DFT results

- GaCl3 on the bare p(2×2)-reconstructed Si(100) surface with buckled dimers, coverage 0.85 × 10¹⁴ cm⁻², molecular state: r2SCAN+rVV10 (remark: partly dissociated, with a bond stretched by over 18%; at best metastable, as a reacted form is lower in r2SCAN+rVV10) d_min(Ga_ads-Si_surf) 2.40 Å, d_min(Cl_ads-Si_surf) 2.26 Å, maximum adsorption-induced Ga–Cl bond length change 0.492 Å